Computed values

r2SCAN+rVV10 run on orthorhombic Al4GaSb5 [No. 44] finished: calculated bandgap = 1.28 eV; vs experiment: Al0.8Ga0.2Sb (alloy, F-43m): band gap = 1.49 eV (300 K, cast ingot, p-type 8.6e17 to 2.8e18 cm-3, optical)
HSE06 hybrid DFT run on tetragonal MgAg2GeTe4 [No. 121] finished: calculated bandgap = 0.78 eV
HSE06 hybrid DFT run on monoclinic RuScSr2O6 [No. 12] finished: calculated bandgap = 2.04 eV
HSE06 hybrid DFT run on ScCrF6 [Fm-3m] finished: calculated bandgap = 5.55 eV
HSE06 hybrid DFT run on orthorhombic MgSr2P2 [No. 36] finished: calculated bandgap = 1.97 eV
HSE06 hybrid DFT run on trigonal Al2Mg2Se3S2 [No. 164] finished: calculated bandgap = 2.34 eV
r2SCAN+rVV10 run on InPrO3 perovskite (remark: 4f levels left out) finished: calculated bandgap = 3.42 eV
HSE06 hybrid DFT run on orthorhombic Ag2RbI3 [No. 63] finished: calculated bandgap = 3.19 eV
HSE06 hybrid DFT run on Cs2HgSiTe4 [I-42m] finished: calculated bandgap = 1.65 eV
r2SCAN meta-GGA run on tetragonal GaZn2AgSe4 [No. 121] finished: calculated bandgap = 1.27 eV
HSE06 hybrid DFT run on rhombohedral GaInAsP [No. 160] finished: calculated bandgap = 0.71 eV
r2SCAN+rVV10 run on orthorhombic SnMnSrS4 [No. 43] finished: calculated bandgap = 2.13 eV
HSE06 hybrid DFT run on orthorhombic ZnMgS2 [No. 33] finished: calculated bandgap = 4.03 eV
r2SCAN meta-GGA run on cubic MgRbBO3 [No. 198] finished: calculated bandgap = 5.13 eV
HSE06 hybrid DFT run on tetragonal ZrCu2Li2Se4 [No. 121] finished: calculated bandgap = 2.94 eV
r2SCAN meta-GGA run on monoclinic Zr2S3 [No. 11], spin-unpolarized finished: calculated bandgap = 0.00 eV
r2SCAN meta-GGA run on Sc2Mn3Cu9Sb7 [P-6] finished: calculated bandgap = 0.00 eV
HSE06 hybrid DFT run on orthorhombic NaSbTeO6 [No. 74] finished: calculated bandgap = 2.86 eV
HSE06 hybrid DFT run on orthorhombic VCdAgO4 [No. 63] finished: calculated bandgap = 3.31 eV
HSE06 hybrid DFT run on trigonal Ag2CaS2 [No. 164] finished: calculated bandgap = 1.85 eV
HSE06 hybrid DFT run on orthorhombic BiAu5K12 [No. 71] finished: calculated bandgap = 0.00 eV
GW (G0W0@HSE06) run on Zn2SeS [P-4m2] finished: calculated bandgap = 3.41 eV
HSE06 hybrid DFT run on monoclinic Cd3O2S [No. 9] finished: calculated bandgap = 1.15 eV
r2SCAN meta-GGA run on triclinic BaBS3 [No. 1] finished: calculated bandgap = 2.01 eV